DFT results

At the optB88-vdW//rev-vdW-DF2 level, the reaction Mo(PhEt)2* → Mo(PhEt)* + PhEt* on Mo(110) precovered with 0.6 PhEt per nm² (1.75 nm² cell, PhEt: ethylbenzene) (remark: the same calculation in rev-vdW-DF2 missed its lab check on clean surfaces' barriers; the path may rise further; any barrier to entering the layer is left out; only an estimate, as no saddle converged) shows a saddle-point energy with respect to the gaseous reactant of -1.03 eV.

According to optB88-vdW//rev-vdW-DF2, the reaction AlCl3* → AlCl2* + Cl* on Al/Sc-terminated Al3Sc(111) precovered with 10.3 Sc per nm² (1.16 nm² cell) (remark: the same calculation in rev-vdW-DF2 missed its lab check on clean surfaces' barriers; the surface itself rearranges; the program warned about an electronic state) has a saddle-point energy with respect to the gaseous reactant of -4.07 eV and a transition-state energy relative to that on the clean surface, both referenced to the gas phase of -2.32 eV.

At the RPBE//rev-vdW-DF2 level, the reaction Si3H8* → SiH3SiHSiH3* + H* on Ni-terminated δ-Ni2Si(100) (axes b < a < c) precovered with 2.9 PF3 per nm² (slab area 1.05 × 10⁻¹⁴ cm² per cell) (remark: the layer rearranges into a higher form than its reference, and a lower one may exist) shows a saddle-point energy with respect to the gaseous reactant of -1.10 eV and a transition-state energy relative to that on the clean surface, both referenced to the gas phase of 0.84 eV.

At the r2SCAN+rVV10//rev-vdW-DF2 level, the reaction Ir(CH2CHCHCH2)(Cp)* → Ir(CH2CHCHCH2)* + (Cp)* on Ir(111) precovered with 5.6 CO per nm² (slab area 1.61 × 10⁻¹⁴ cm² per cell) (remark: the same calculation in rev-vdW-DF2 missed its lab check on clean surfaces' barriers; any barrier to entering the layer is left out; the saddle is mainly another motion than the bond's breaking) shows a saddle-point energy with respect to the gaseous reactant of -0.53 eV.